Calculated properties

(112̄0) FeCoNi₂ surface [P3̄m1], t_film = 7.4 Å by DFT (r2SCAN) -> average DOS within approximately ±0.2 eV of the Fermi level 0.988 states/eV per atom, spin polarization around the Fermi energy -66.70 %, maximum site-projected spin moment 3.249 μB
ScHfRuCo [F4̄3m], iridium substitutional on cobalt (Ir_Co), 1 of 8 replaced by r2SCAN+rVV10 -> spin polarization around the Fermi energy 25.78 %, maximum site-projected spin moment 1.083 μB
YSc3Si6Ge6 [Cm] by DFT (r2SCAN) -> ΔEf -0.36 eV atom⁻¹
Cs2OsO2Cl4 [I4/mmm], S substituting for Cl, 25% S by hybrid DFT (HSE06) -> avg. dopant–NN distance 2.200 Å
HfAuIn [I4/mmm], (110) surface, 7.2 Å film by DFT (r2SCAN) -> average nearest-neighbor distance ⟨dNN⟩ 2.808 Å, extent of the slab's atomic coordinates along the surface normal 5.188 Å, smallest interatomic separation 2.745 Å
Ca₃YZr₂N₆, (010)-oriented film, ~10 Å slab cut parallel to the {11-20} planes of the hexagonal parent structure by GAM -> calculated bandgap 0.00 eV
Ti₄ZnInO₂ [P6̄m2] by BEEF-vdW -> average DOS within approximately ±0.4 eV of the Fermi level 0.705 states/eV per atom
In₂ZrSe₃ [P2₁/m], antimony substitutional on selenium (Sb_Se) (3-fold site), 1 of 12 replaced by r2SCAN+rVV10 -> lattice parameter along the a axis 7.787 Å, lattice constant b 3.896 Å, length of lattice vector c 10.62 Å, average nearest-neighbor distance at the 3-coordinate dopant site 2.940 Å, relative change in volume per atom -1.248 %
L12 AuCu₃ [Pm3̄m], tantalum substitutional on copper (Ta_Cu), 1 of 24 replaced by hybrid DFT (HSE06) -> substitutional energy 1.36 eV
(112̄0) PdNiIn₃ surface [P3̄m1], t_film = 6.7 Å by DFT (PBEsol) -> workfunction 4.43 eV
WO3 [P212121], Mo substituting for W, 1 in 8 by PET-OMAD-S (machine-learned potential) -> substitutional energy 0.87 eV
ordered Cd₀.₅Hg₀.₅S [I4̄2d] by hybrid DFT (HSE06) -> calculated min. direct gap 1.210 eV
CrGaB₂O₆ [R3̄], neutral gallium-site vacancy (V_Ga), 40-atom cell, chemical potentials of the pure elements by LAK (remark: doubtful: it includes the strain energy of another functional's geometry) -> defect formation energy 8.53 eV
ordered Cd₀.₇₅Zn₀.₂₅S [Pm] by B3LYP -> calculated widest DOS gap near the Fermi level EF 2.410 eV, calculated electronic gap between occupied and empty levels 2.410 eV
V2CdCl6 [C2/m] by rVV10 (remark: not the ground state) -> ΔEf -1.33 eV atom⁻¹
(100) GeSiCSn surface [Pmm2], t_film = 16.2 Å by DFT (r2SCAN) -> average DOS within approximately ±0.2 eV of the Fermi level 0.115 states/eV per atom
IrCu3Al6, (11-20) film, about 8 Å thick by DFT-LDA -> workfunction 4.67 eV
SrLa₄Te₅ [I4/mmm] by N12 -> average DOS within approximately ±0.4 eV of the Fermi level 1.090 states/eV per atom
TiAg₄ [C2/m], tungsten substitutional on titanium (W_Ti), 1 of 6 replaced by r2SCAN+SOC -> average DOS within approximately ±0.4 eV of the Fermi level 0.743 states/eV per atom
WSTe, 2D form by DFT (PBEsol) -> ionization energy 5.00 eV
CaBi2F8 [I4/mmm], (100) surface, 8.4 Å film by r2SCAN+SOC -> calculated min. direct gap 4.661 eV
Ga₄Al₂P₃As₃ [P4̄m2] by DFT (PBEsol) -> Hill-averaged shear modulus GH 45.88 GPa, Young's modulus (Voigt–Reuss–Hill average) 115.0 GPa, elastic stiffness c11 147.9 GPa, elastic stiffness c12 29.03 GPa
calcium carbonate (CaCO₃) [P1̄], (001) facet, t_film = 18.7 Å by DFT-LDA (remark: doubtful: it includes the strain energy of another functional's geometry) -> surface energy σ 0.59 J m⁻² [measured: CaCO3 (R-3c): surface energy 0.23 J/m² (single crystal, 298 K)]
MoSi₂C₃ [P6₃mc], nitrogen substitutional on carbon (N_C) (next to 3 Mo and 1 Si), 1 of 24 replaced by DFT (PBEsol) -> substitutional energy -1.61 eV
Mn₂CoCuZn₄ [Pmmm] by DFT (PBEsol) -> lattice parameter along the a axis 2.650 Å, lattice constant b 3.525 Å, length of lattice vector c 5.295 Å, ρ 8.290 g/cm3, average nearest-neighbor distance ⟨dNN⟩ 2.559 Å, average bond length from Co to its 12 closest atoms 2.580 Å
(010) MgZn₃SeTe₃ surface [Cm], t_film = 10.7 Å by hybrid DFT (HSE06) -> average nearest-neighbor distance ⟨dNN⟩ 2.552 Å, extent of the slab's atomic coordinates along the surface normal 9.209 Å, smallest interatomic separation 2.388 Å
Mn₂ZnC [R3̄m], nitrogen substitutional on carbon (N_C), 1 of 7 replaced by PET-OMat-S (machine-learned potential) -> substitutional energy -0.64 eV
(101̄0) SrLa₂ surface [P3̄m1], t_film = 6.6 Å by hybrid DFT (HSE06) -> average DOS within approximately ±0.2 eV of the Fermi level 1.008 states/eV per atom
MgAg₂TeSe₄ [Imma] by DFT (PBEsol) -> lattice parameter along the a axis 7.817 Å, lattice constant b 7.924 Å, length of lattice vector c 11.15 Å, ρ 6.576 g/cm3, average nearest-neighbor distance ⟨dNN⟩ 2.758 Å, smallest interatomic separation 2.728 Å
BaMg₁₁Zn [P1̄], neutral magnesium-site vacancy (V_Mg) (next to 2 Ba, 9 Mg and 1 Zn), periodic cell with 26 atoms by vdW-DF-cx -> average DOS within approximately ±0.4 eV of the Fermi level 0.497 states/eV per atom
(101) Co₂Pt₃Cu surface [P4/mmm], t_film = 10.4 Å by EV93 -> net spin moment 0.82 Bohr magnetons per atom
AgAuS [P2₁/m], arsenic substitutional on sulfur (As_S), 1 of 12 replaced by rVV10 -> substitutional energy 1.12 eV